* rhombohedral Ba2LaRuO6 (space group R-3, rhombohedral), C_O defect, 1 out of 18: MACE-MPA-0 (machine-learned potential) (remark: not the ground state) substitutional energy 5.4 eV
* tetragonal Zr2Pd9Ga (space group P4/mmm, tetragonal), Ti_Zr defect, 1 out of 4: DFT-HSE06 substitutional energy 1.0 eV